Li3SrNb4O12 (space group Im-3, no. 204) by HISS -> electronic density of states near the Fermi level (within about 0.4 eV) 0.131 states/eV per atom